Calculated properties

At the HSE level, the Pd_Ti defect in rutile titania (charge +1, spin 1/2, about C1 symmetry, nucleus: Ti with 6 O at 1.89 to 2.04 Å, 4.57 Å from the atom with the most spin) (remark: hardly checked against measurements for such a metal; a lower, rearranged state exists) shows a principal value of A(⁴⁷Ti) with the smallest magnitude of -0.23 MHz, a ⁴⁷Ti principal hyperfine coupling constant (intermediate in magnitude) of -0.23 MHz, a largest-magnitude principal value of the ⁴⁷Ti hyperfine tensor of -0.64 MHz and a core contribution to A_iso(⁴⁷Ti) of -0.03 MHz.